Calculated properties

DFT-PBEsol run on ZnIrCrTi (space group F4̄3m, cubic) finished: elastic Debye temperature = 406.5 K
PET-MAD-S 1.6 (machine-learned potential) run on Mg3PdAl (space group Pmmn) finished: elastic Debye temperature = 348.1 K
DFT-r2SCAN run on CuLiHPS₄ (space group P1, triclinic) finished: elastic Debye temperature = 320.1 K
DFT-PBEsol run on Ag₄SiSe₄ (space group Cm, monoclinic) finished: elastic Debye temperature = 174.9 K
SevenNet-0 (machine-learned potential) run on Zn₃Au₅PdMg₃ (space group Imm2, orthorhombic) (remark: doubtful: it relaxed to a cell whose proportions differ from the given one's by over 8%) finished: elastic Debye temperature = 102.7 K
PET-MAD-S 1.6 (machine-learned potential) run on In₆NSb₃As₂ (space group Cm, monoclinic) finished: elastic Debye temperature = 212.1 K
DFT-PBEsol run on SnBe₂SiP₄ (space group I4̄, tetragonal) finished: elastic Debye temperature = 527.1 K
PET-MAD-S 1.6 (machine-learned potential) run on GaTa₄Te₂Se₂S₄ (space group Imm2, orthorhombic) finished: elastic Debye temperature = 181.3 K